Calculated properties

Compound; Space group; Method; Remark; ΔE relative to the Pmmm configuration [meV atom⁻¹]
SnPb3SSe2Te; Pmm2; GGA-PBEsol; -; 5.658
Fe-Co-Cu compound Fe2CoCu; I4/mmm, tetragonal; WC; doubtful: it includes the strain energy of another functional's geometry; -14.34
ordered Na0.25Rb0.75H; Fmm2, orthorhombic; GGA-PBE; -; -12.44
Co3Ni3Cd2N2 (cobalt nickel cadmium nitride); P-4m2, tetragonal; BLYP; doubtful: it includes the strain energy of another functional's geometry; 2.007